First-principles data

r²SCAN+rVV10 shifted to the HSE06 gap predicts that CrGeSe3 (P21/m) has a static index of refraction (electronic only) of 3.81, an ε<sub>∞</sub> of 14.5, a real part of the complex refractive index at 589 nm of 5.19, a long-wavelength birefringence of 0.392, a birefringence value (Δn) at λ = 589 nm of 2.356 and an absorption threshold for vertical transitions at α = 1 μm⁻¹ of 1.16 eV.

DFT (r2SCAN) gives Y<sub>2</sub>CuAgGa<sub>2</sub> (P3m1) a bulk modulus K of 84 GPa.